First-principles data

## hexagonal SnAu$_{4}$Sc (#191)
r2SCAN results
density of states N(E) averaged over approximately E$_{F}$ ± 0.2 eV: 0.374 states/eV per atom

## monoclinic RuAsTe (#14)
BEEF-vdW results
volume: 20.6 Å^3/atom

## CdHg2ZnTe4 (Pmm2)
PBEsol results
polycrystalline shear modulus in the Voigt-Reuss-Hill approximation: 15.51 GPa
Young's modulus (Voigt–Reuss–Hill average): 41.54 GPa
Poisson's ratio from the Hill-averaged bulk and shear moduli: 0.339
longitudinal sound speed in the polycrystalline material: 3.035 km/s
transverse acoustic velocity v$_{T}$ in polycrystalline form: 1.497 km/s
Debye characteristic temperature from elastic data: 156.5 K

## tetragonal NbZr$_{2}$C$_{2}$N (#139)
PBEsol results
volume: 11.9 Å^3/atom